Computed values

Within r2SCAN+rVV10 with HSE06 band edges, YMg(100) on a BaCu2O2(001) substrate (remark: this method failed a lab check: a barrier's change between two metals on one substrate) is found to have an n-SBH of 0.150 eV and a p-SBH of 2.43 eV. a sodium(110)/W-terminated tungsten carbide (0001) stack was studied in r2SCAN+rVV10, where its W_sep equals 1.44 J m-2, its min(W_sep, 2γ_metal) equals 0.526 J m-2, its Young's contact angle equals 0 degrees and its equilibrium interfacial distance d_0 equals 2.87 Å. Within r2SCAN+rVV10, a bilayer with MoTeSe on top of PtSSe is found to have an interface binding energy of 16.1 meV Å⁻², an interlayer distance d of 3.48 Å and an interlayer dipole step of 0.0302 eV. Within r2SCAN+rVV10 with HSE06 band edges, calcium hydride (100) deposited on cadmium tin phosphide (110) is found to have an E_v(film) - E_v(substrate) of -1.45 eV and an E_c(film) - E_c(substrate) of 1.48 eV.